DFT results

HISS predicts that a neutral O monovacancy (3-fold site) in RbInMo2O8 (P-3m1) (36 atoms per supercell) has a calculated largest gap near EF of 4.173 eV and a calculated electronic gap between occupied and empty levels of 4.173 eV.

CAM-B3LYP predicts that MgBi4O8 (P-1) has a calculated largest gap near EF of 4.386 eV and a calculated electronic gap between occupied and empty levels of 4.386 eV.